KCdI3 (Pm-3m) by PBEsol → DOS within ~0.2 eV of EF 0.362 states/eV per atom
tetragonal ZrCd2 (I4/mmm, no. 139) by revTPSS → DOS within ~0.2 eV of EF 0.629 states/eV per atom, average Fermi velocity 5.465 10⁵ m/s
TiMo (Cmmm) by PBE → DOS within ~0.2 eV of EF 1.222 states/eV per atom, average Fermi velocity 4.381 10⁵ m/s
cubic Ni2PdSn (Fm-3m, no. 225), using the Ni2CuSn cell parameters by optB88-vdW → DOS within ~0.2 eV of EF 0.586 states/eV per atom, average Fermi velocity 5.731 10⁵ m/s, largest local spin magnetic moment μ_spin 0.000 Bohr magnetons